Computed values

Calculations on the (101) face of Ti-Al-Pb compound Ti₅AlPb₂ [#140] (6.9 Å film) with WC yield a N(E) within ~0.2 eV of EF of 1.315 states/eV per atom.
With vdW-DF-cx, we obtain for the Ta-W-Mn compound Ta₂WMn [#123] a N(E) within ~0.2 eV of EF of 0.581 states/eV per atom and an average band velocity magnitude at EF of 5.028 10⁵ m/s.
Calculations on the (101̄0) face of Fe-Co-Ga compound Fe₂Co₃Ga [#164] (10.3 Å film) with DFT (PBEsol) yield a N(E) within ~0.2 eV of EF of 0.596 states/eV per atom, a degree of spin polarisation around EF of -32.00 % and a maximum local spin moment of 2.937 μB.
Calculations on a sheet of SbSe2 [P-3m1] (2 layers) with rev-vdW-DF2 yield a N(E) within ~0.2 eV of EF of 0.557 states/eV per atom.
Calculations on the (101̄0) face of Co-Ni-Ga compound CoNi₂Ga₆ [#164] (10.4 Å film) with DFT (PBEsol) yield a N(E) within ~0.2 eV of EF of 0.552 states/eV per atom.
Calculations on the (112̄0) face of Zr₂TiVN₄ (zirconium titanium vanadium nitride) [#160] (6.2 Å film) with DFT (r2SCAN) yield a N(E) within ~0.2 eV of EF of 0.505 states/eV per atom.
Calculations on the (100) face of Ca-Ag-In compound CaAg₃In [#107] (10.3 Å film) with r²SCAN+SOC yield a N(E) within ~0.2 eV of EF of 0.492 states/eV per atom.
With DFT (r2SCAN), we obtain for HfPt7 [I4/mmm] a N(E) within ~0.2 eV of EF of 0.844 states/eV per atom.
With DFT-LDA, we obtain for a 2D slab of InBi₂Te₄ (indium bismuth telluride) [#166] (1 layer) a N(E) within ~0.2 eV of EF of 0.522 states/eV per atom.
Calculations on the (110) face of Mg-La-Au-Ag compound Mg₄La₂AuAg [#38] (9.9 Å film) with DFT (r2SCAN) yield a N(E) within ~0.2 eV of EF of 0.704 states/eV per atom.
Calculations on the (110) surface of Hf2Ru [P4/mmm] (9.1 Å film) with DFT-LDA yield a N(E) within ~0.2 eV of EF of 0.749 states/eV per atom.
With r²SCAN+SOC, we obtain for the (100) surface of Cu5Ge [C2/m] (11.4 Å film) a N(E) within ~0.2 eV of EF of 0.298 states/eV per atom.
Calculations on BaMn₂PAs (100) [#107] (3.8 Å film) with optB88-vdW yield a N(E) within ~0.2 eV of EF of 0.573 states/eV per atom, a degree of spin polarisation around EF of -45.18 % and a maximum local spin moment of 3.162 μB.
Calculations on the Yb-Cd-Sn compound YbCdSn [#189] with HSE03 yield a N(E) within ~0.2 eV of EF of 0.122 states/eV per atom.
With DFT (PBEsol), we obtain for η-AuSn₄ (010) [#68] (17.6 Å film) (remark: doubtful) a N(E) within ~0.2 eV of EF of 0.498 states/eV per atom.
With DFT (PBEsol), we obtain for a thin (001)-oriented layer of La-Pd-In compound LaPdIn₂ (about 11 Å thick) a N(E) within ~0.2 eV of EF of 0.634 states/eV per atom.
Calculations on V₂NAs (112̄0) [#194] (7.6 Å film) with DFT-LDA yield a N(E) within ~0.2 eV of EF of 0.783 states/eV per atom.
Calculations on the Sc-Ag-Zn-Al compound ScAgZnAl [#216] with r²SCAN+SOC yield a N(E) within ~0.2 eV of EF of 0.283 states/eV per atom and an average band velocity magnitude at EF of 8.483 10⁵ m/s.
With HISS, we obtain for Sc6In2N [Fm-3m] a N(E) within ~0.2 eV of EF of 0.865 states/eV per atom.
Calculations on the (100) face of Ta-Sn compound Ta₈Sn [#139] (19.6 Å film) with DFT (r2SCAN) yield a N(E) within ~0.2 eV of EF of 0.969 states/eV per atom.
Calculations on the (11-20) surface of CsReCl6 [R-3] (9.3 Å film) with DFT-LDA yield a N(E) within ~0.2 eV of EF of 0.733 states/eV per atom, a degree of spin polarisation around EF of 99.68 % and a maximum local spin moment of 1.326 μB.
With vdW-DF-cx, we obtain for a thin (100)-oriented layer of Pt-Pd-Zn compound Pt₂Pd₃Zn₂ (about 13 Å thick (on the ordered crystal's own axes), with Cu for the outermost Pd) a N(E) within ~0.2 eV of EF of 0.531 states/eV per atom.
Calculations on the (010) face of La₅YAs₆ (lanthanum yttrium arsenide) [#12] (12.8 Å film) with DFT-LDA yield a N(E) within ~0.2 eV of EF of 0.209 states/eV per atom.
Calculations on the (101̄1) face of Ag₃Te (silver telluride) [#194] (10.6 Å film) with DFT (r2SCAN) yield a N(E) within ~0.2 eV of EF of 0.162 states/eV per atom.
Calculations on the (010) face of Nb-W compound NbW [#38] (11.2 Å film) with hybrid DFT (HSE06) (remark: doubtful) yield a N(E) within ~0.2 eV of EF of 0.751 states/eV per atom.
Calculations on the (11-20) surface of Hf2ZrNbN4 [R-3m] (6.3 Å film) with hybrid DFT (HSE06) yield a N(E) within ~0.2 eV of EF of 0.362 states/eV per atom.
Calculations on a 2D slab of Hf₄ZrSTe₉ [#8] (2 layers) with r²SCAN+D3(BJ)-ATM yield a N(E) within ~0.2 eV of EF of 0.147 states/eV per atom.
With DFT-LDA, we obtain for the Ir-Rh-Co-Al compound IrRhCoAl₃ [#99] a N(E) within ~0.2 eV of EF of 0.322 states/eV per atom and a maximum local spin moment of 0.022 μB.
Calculations on TiNi₂Si₂ (titanium nickel silicide) [#129] with WC yield a N(E) within ~0.2 eV of EF of 0.586 states/eV per atom.
Calculations on a thin (0001)-oriented layer of Co-Pd compound CoPd (about 8 Å thick ({111} on the underlying cubic axes), with Ru for the outermost Pd) with DFT (PBEsol) yield a N(E) within ~0.2 eV of EF of 1.723 states/eV per atom, a degree of spin polarisation around EF of -6.72 % and a maximum local spin moment of 1.632 μB.
Calculations on the (110) face of Gd-Ag-Zn compound Gd₂AgZn [#123] (7.6 Å film) with PBEsol+U+SOC yield a N(E) within ~0.2 eV of EF of 1.022 states/eV per atom, a maximum local spin moment of 7.034 μB and a highest atom-resolved orbital moment mL in absolute value of 0.011 μB.
Calculations on the (112̄0) face of Ba-Au-Ga compound BaAuGa₂ [#166] (8.8 Å film) with DFT (r2SCAN) yield a N(E) within ~0.2 eV of EF of 0.459 states/eV per atom.